Computed values

C15 ZrZn$_{2}$ (Fd-3m), without spin polarization
functional: DFT-r2SCAN
density: 7.45 g cm⁻³
cohesive energy per atom: 3.20 eV/atom
density of states at the Fermi level: 1.442 per eV per atom
measured: ZrZn2 (cubic, Fd-3m): density = 7.16 g/cm³

GaSiO3 (P-31m)
functional: r²SCAN+rVV10
K$_{0}$: 162 GPa

CuPN2 (I-42d)
functional: derived from DFT (r²SCAN)
band gap of the r2SCAN starting point for G0W0: 2.13 eV

TiCuSi (Pnma), (210) face
functional: DFT-r2SCAN
surface energy γ: 1.8 J/m2

Zn2Fe2OTe3 (P-4m2)
functional: DFT-HSE06
calculated minimum vertical gap between the valence and conduction bands: 1.61 eV
calculated electronic band gap E$_{g}$ with SOC included: 1.36 eV

Rb$_{2}$AsCl$_{5}$ (I4mm), (312) face
functional: r²SCAN+rVV10
surface energy γ: 0.2 J/m2

GeI2Br2 (C2/c), (210) surface
functional: r²SCAN+rVV10
surface energy γ: 0.1 J/m2

Mg4HgS5 (R3m), (11-26) surface
functional: DFT-r2SCAN
remark: may be polar
surface energy γ: 0.8 J/m2